First-principles data

cubic TaMo₁₅ (Pm3̄m); PET-OMAD-S (machine-learned potential); bulk modulus B_0 254 GPa